First-principles data

a C dangling bond (backed by three Si) near the interface of SiO2 on the polar faces of 4H-SiC, 0.8 Å into the 4H-SiC from interface 2, the C face, (000-1), of 4H-SiC against SiO2, total charge +1, reaction: C-H → bare C + H in a nearby bond | HSE06 hybrid DFT (remark: one path at one site in one model; this method missed its lab check) | energy of the transition state relative to the neutral passivated site alone and a hole at the valence edge of 4H-SiC 3.18 eV | energy of the final state relative to the neutral passivated site alone and a hole at the valence edge of 4H-SiC 2.36 eV